First-principles data

| Crystal | Space group | Method | θD^el [K] |
|---|---|---|---|
| Ru₆Al₅Si | Cmmm | DFT (r2SCAN) | 546.5 |